Simulation summary

| Crystal | Case | Theory | Remark | min(a_pc, b_pc, c_pc) [Å] | Intermediate pseudocubic lattice constant [Å] | max(a_pc, b_pc, c_pc) [Å] |
|---|---|---|---|---|---|---|
| polar orthorhombic (Pca21) ZrO2 with Sr on 3.12% of the cation sites and compensating vacancies on 1.56% of the O sites | clamped to the polar phase's (001) plane at -1% biaxial strain, in its own lowest orientation, one quasi-random Zr31SrO63 cell | DFT (LDA) | not checked against measurements | 4.971 | 5.090 | 5.170 |
| HfO2 in the tetragonal P42/nmc structure with V replacing 3.12% of the cations and N replacing 1.56% of the anions | 0 GPa, Hf31VO63N quasirandom supercell, single configuration | DFT-PBEsol | not checked against measurements; the tetragonal cell is distorted, and is tetragonal only on average | 5.048 | 5.071 | 5.190 |
| monoclinic (P21/c) ZrO2 with Ti on 12.5% of the cation sites | clamped to the polar phase's (001) plane at 0% biaxial strain, in its own lowest orientation, one quasi-random Zr28Ti4O64 cell | DFT-PBEsol | not checked against measurements | 5.007 | 5.241 | 5.246 |
| m-phase HfO2 (P21/c) containing scandium at 9.38% and phosphorus at 9.38% of all cations | 0 GPa, Hf26Sc3P3O64 quasirandom supercell, single configuration | DFT-PBEsol | not checked against measurements | 5.086 | 5.129 | 5.309 |
| tetragonal (P42/nmc) phase of ZrO2 doped with La on 6.25% of cation sites, with 1.56% of the O sites vacant for charge compensation | lattice-matched to the polar phase's (111) plane under -3% biaxial strain, own minimum-energy orientation, cation disorder from a single Zr30La2O63 SQS | DFT-PBEsol | not checked against measurements; the tetragonal cell is distorted, and is tetragonal only on average | 5.137 | 5.146 | 5.321 |
| B-doped monoclinic Hf0.5Zr0.5O2 (P21/c) with B on 12.5% of cation sites and charge-compensating vacancies on 3.12% of O sites | 0 GPa, Hf14Zr14B4O62 quasirandom supercell, single configuration | DFT-r2SCAN | not checked against measurements | 5.145 | 5.159 | 5.299 |
| monoclinic (P21/c) Hf0.5Zr0.5O2 with La on 3.12% of the cation sites, Sc on 3.12% of the cation sites and compensating vacancies on 1.56% of the O sites | stress-free, one quasi-random Hf15Zr15LaScO63 cell | r2SCAN+rVV10 | not checked against measurements | 5.121 | 5.217 | 5.288 |
| monoclinic P21/c polymorph of ZrO2 doped with yttrium (12.5% of metal sites, each cation plane normal to the polar phase's b axis filled before the adjacent one is started) and compensated by oxygen vacancies (3.12% of oxygen sites) | Zr28Y4O62 periodic cell, no epitaxial constraint, relaxed lattice | DFT-HSE06 | not checked against measurements | 5.196 | 5.224 | 5.331 |
| tetragonal (P42/nmc) Hf0.5Zr0.5O2 with Ba on 6.25% of the cation sites and compensating vacancies on 3.12% of the O sites | clamped to the polar phase's (111) plane at -2% biaxial strain, in its own lowest orientation, one quasi-random Hf15Zr15Ba2O62 cell | DFT (LDA) | not checked against measurements; the tetragonal cell is distorted, and is tetragonal only on average | 5.056 | 5.067 | 5.153 |
| Sc-doped monoclinic Hf0.5Zr0.5O2 (P21/c) with Sc on 6.25% of cation sites and charge-compensating vacancies on 1.56% of O sites | lattice-matched to the polar phase's (001) plane under -1% biaxial strain, own minimum-energy orientation, cation disorder from a single Hf15Zr15Sc2O63 SQS | DFT (LDA) | not checked against measurements | 4.946 | 5.135 | 5.268 |
| polar o-ZrO2 with 6.25% of the cations replaced by Ti | lattice-matched to the polar phase's (111) plane under +2% biaxial strain, own minimum-energy orientation, cation disorder from a single Zr30Ti2O64 SQS | r2SCAN+rVV10 | not checked against measurements | 5.076 | 5.095 | 5.328 |
| monoclinic ZrO2 of space group P21/c doped with La at a 6.25% cation-site fraction and F at a 3.12% anion-site fraction | 0 GPa, Zr30La2O62F2 quasirandom supercell, single configuration | DFT (LDA) | not checked against measurements | 5.132 | 5.217 | 5.265 |
| Ca-doped monoclinic Hf0.5Zr0.5O2 (P21/c) with Ca on 6.25% of cation sites and charge-compensating vacancies on 3.12% of O sites | lattice-matched to the polar phase's (001) plane under 0% biaxial strain, own minimum-energy orientation, cation disorder from a single Hf15Zr15Ca2O62 SQS | DFT (LDA) | not checked against measurements | 5.002 | 5.201 | 5.246 |
| non-polar orthorhombic (Pbcn) Hf0.5Zr0.5O2 with Al on 12.5% of the cation sites and F on 6.25% of the anion sites | stress-free, one quasi-random Hf14Zr14Al4O60F4 cell | r2SCAN+rVV10 | not checked against measurements | 4.962 | 5.100 | 5.312 |
| silicon-doped tetragonal Hf0.5Zr0.5O2 (P42/nmc) with 3.12% of cation sites taken by Si and 3.12% of O sites empty without charge compensation | 0 GPa, Zr16Hf15SiO62 quasirandom supercell, single configuration | DFT-r2SCAN | not checked against measurements; the tetragonal cell is distorted, and is tetragonal only on average | 5.067 | 5.075 | 5.219 |
| polar o-HfO2 with 6.25% of the cations replaced by Si | lattice-matched to the polar phase's (111) plane under +1% biaxial strain, own minimum-energy orientation, cation disorder from a single Hf30Si2O64 SQS | DFT (LDA) | not checked against measurements | 4.956 | 4.974 | 5.239 |
| tetragonal (P42/nmc) ZrO2 with Si on 6.25% of the cation sites | clamped to the polar phase's (111) plane at -3% biaxial strain, in its own lowest orientation, one quasi-random Zr30Si2O64 cell | DFT-PBEsol | not checked against measurements; the tetragonal cell is distorted, and is tetragonal only on average | 5.039 | 5.045 | 5.231 |
| monoclinic (P21/c) ZrO2 with Ce on 12.5% of the cation sites | clamped to the polar phase's (001) plane at +2% biaxial strain, in its own lowest orientation, one quasi-random Zr28Ce4O64 cell | DFT-r2SCAN | not checked against measurements | 5.218 | 5.226 | 5.429 |
| tetragonal polymorph of ZrO2 (P42/nmc) with germanium replacing 6.25% of the host cations | lattice-matched to the polar phase's (111) plane under -3% biaxial strain, own minimum-energy orientation, cation disorder from a single Zr30Ge2O64 SQS | DFT-PBEsol | not checked against measurements; the tetragonal cell is distorted, and is tetragonal only on average | 5.048 | 5.057 | 5.239 |
| antipolar Pbca phase of ZrO2 with Al substituted on 18.8% of the cation sites and 4.69% of the O sites vacant for charge compensation | 0 GPa, Zr26Al6O61 quasirandom supercell, single configuration | DFT-PBEsol | not checked against measurements | 4.992 | 5.027 | 5.155 |
| monoclinic HfO2, space group P21/c, with Ti substituted on 12.5% of the cation sublattice | lattice-matched to the polar phase's (111) plane under 0% biaxial strain, own minimum-energy orientation, cation disorder from a single Hf28Ti4O64 SQS | DFT-r2SCAN | not checked against measurements; the monoclinic phase is strongly distorted | 5.026 | 5.137 | 5.388 |
| non-polar orthorhombic (Pbcn) HfO2 with Zr on 75% of the cation sites | stress-free, one quasi-random Zr24Hf8O64 cell | DFT-r2SCAN | - | 4.968 | 5.230 | 5.728 |
| tetragonal (P42/nmc) ZrO2 with La on 12.5% of the cation sites, Ge on 6.25% of the cation sites and compensating vacancies on 3.12% of the O sites | stress-free, one quasi-random Zr26La4Ge2O62 cell | DFT-PBEsol | not checked against measurements; the tetragonal cell is distorted, and is tetragonal only on average | 5.130 | 5.174 | 5.180 |
| antipolar Pbca phase of Hf0.5Zr0.5O2 with La substituted on 6.25% of the cation sites and 1.56% of the O sites vacant for charge compensation | lattice-matched to the polar phase's (111) plane under 0% biaxial strain, own minimum-energy orientation, cation disorder from a single Hf15Zr15La2O63 SQS | r2SCAN+rVV10 | not checked against measurements | 5.043 | 5.104 | 5.272 |